Computed values

Crystal	Theory	Minimum adatom–C distance in the ground-state adsorption geometry [angstrom]	Height h at the preferred adsorption site, above the top atom of the clean surface [angstrom]	q_Bader at the most stable adsorption site [e]	Magnitude of the adatom's Hirshfeld magnetic moment (spin only) at the lowest-energy site [μB]
Na on graphene (one adsorbed atom)	r2SCAN+rVV10	2.61	2.15	0.92	0.00